Computed values

compound; space group; system; theory; result
Co3Ga4(0001) slab; R-3m, no. 166; slab thickness = 6.4 Å; HSE06 hybrid DFT; density of states N(E) averaged over approximately E_F ± 0.2 eV 0.420 states/eV per atom
CoCu2Al; C2/m, no. 12; -; r2SCAN+rVV10; "density of states N(E) averaged over approximately E_F ± 0.2 eV 0.421 states/eV per atom; average electron speed at the Fermi level 4.820 10⁵ m/s; spin polarisation of the electronic states near the Fermi level -16.28 %; maximum atom-resolved spin moment 1.166 μ_B"
La6ZnBi2; P-62m; (10-10) surface, 15.0 Å film; r2SCAN meta-GGA; density of states N(E) averaged over approximately E_F ± 0.2 eV 1.454 states/eV per atom
Cu5Al4(110) slab; I4/mmm, no. 139; slab thickness = 11.1 Å; HSE06 hybrid DFT; density of states N(E) averaged over approximately E_F ± 0.2 eV 0.321 states/eV per atom